Computed values

the reaction Ir(CH2CHCHCH2)(Cp)* → Ir(Cp)* + CH2CHCHCH2* on Ir(211) precovered with 5.5 H per nm², 1.82 nm² cell by r2SCAN+rVV10//rev-vdW-DF2 (remark: the same calculation in rev-vdW-DF2 missed its lab check on clean surfaces' barriers) → activation barrier from the adsorbed reactant 0.11 eV, energy of the transition state relative to the gas-phase reactant -3.75 eV, energy of the transition state less that on the clean surface, both relative to the gas 1.20 eV